Within DFT (PBEsol), a freestanding sheet of ZrSnS₄ (+0.8% in-plane uniaxial strain perpendicular to the shortest lattice vector) is found to have a lowest Γ-point phonon frequency excluding acoustic modes (imaginary reported as negative) of 28.27 1/cm.